Simulation summary

We ran transition-state theory on optB88-vdW//r²SCAN+rVV10 on the reaction O-H* + SiH2(NEt2)2 → O-SiH2(NEt2)* + HNEt2 (SiH2(NEt2)2 = bis(diethylamino)silane) on amorphous SiO2 with 4.1 OH per nm² (1.45 nm² cell, gas at 10 Pa) (remark: r2SCAN+rVV10 missed its lab check on sticking probabilities; one patch of a glass that a learned potential made; the reference surface relaxed to a lower form; the slab has a lower form) and found that its log10 of the site-normalised net rate (s⁻¹) at 150 °C, parallel reactions not considered is 4.3, its log10 of the site-normalised net rate (s⁻¹) at 250 °C, parallel reactions not considered is 4.2, its log10 of the site-normalised net rate (s⁻¹) at 350 °C, parallel reactions not considered is 3.9 and its log10 of the site-normalised net rate (s⁻¹) at 450 °C, parallel reactions not considered is 3.1.